[HSE06] Y3GeTe2 (P-3m1), (10-10) surface, 11.0 Å film: average DOS within approximately ±0.2 eV of the Fermi level = 0.372 states/eV per atom
[HISS] cubic Cs2RuCl6 (cesium hexachlororuthenate(IV)) (#225), (110)-oriented surface, film thickness 7.2 Å: largest on-site spin moment = 1.634 Bohr magnetons
[HSE06] trigonal Ca2H3Br (#164): calculated E_g = 2.5 eV
[HSE06] monoclinic Pb3Se2Te (#10), (110)-oriented surface, film thickness 11.4 Å: calculated E_g = 1.0 eV
[r²SCAN] Sn3Ge2Si7 (P3m1), Pb substituting for Sn (site 3 of 3), 1 in 9: substitution energy E_sub = 0.7 eV
[rVV10] monoclinic Mo2Se3Te (#12), two-dimensional crystal, layer count 1: m_e* = 0.67 m0
[AM05] Li4AgCu (Amm2) (remark: doubtful: it includes the strain energy of another functional's geometry): formation enthalpy = 0.0 eV atom⁻¹
[HSE06] triclinic Na4MgSiGeSe6 (#1): ΔH_mix relative to Na4MgSi2Se6 (C2) and Na4MgGe2Se6 (C2) = -1.314 meV/atom
[RPA@r²SCAN] CuAgAl2O4 (P2/m): ΔH_mix relative to CuAlO2 (R-3m) and AgAlO2 (R-3m) = 7.100 meV/atom
[vdW-DF-cx] cubic CaAuBi (#216) (remark: doubtful: it includes the strain energy of another functional's geometry): formation enthalpy = -0.7 eV atom⁻¹
[PBEsol] monoclinic FeCo8Ni (#6): average DOS within approximately ±0.4 eV of the Fermi level = 1.106 states/eV per atom, spin polarization near the Fermi level = -36.74 %, largest on-site spin moment = 2.357 Bohr magnetons
[LDA] tetragonal NbVGe2Sb2 (#99), substitutional titanium on the niobium site, 1/4 substitution: average DOS within approximately ±0.4 eV of the Fermi level = 0.402 states/eV per atom
[r²SCAN-L] monoclinic Sn4SSe7 (#8) (remark: doubtful): orientationally averaged effective hole mass (harmonic average) = 1.007 m0
[LDA] Ba6In2O (P21/c), neutral O vacancy, 36-atom cell, from the pure elements (remark: doubtful: it includes the strain energy of another functional's geometry): E_form = 5.9 eV
[HISS] tetragonal Pd8Cu (#139), (110)-oriented surface, film thickness 5.8 Å (remark: doubtful: it includes the strain energy of another functional's geometry): surface energy per unit area = 1.4 J m-2
[HSE06] rhombohedral Ru5Rh (#155), neutral rhodium vacancy defect, Ru-rich environment, 24 atoms per supercell (remark: doubtful: it includes the strain energy of another functional's geometry): E_form = 3.2 eV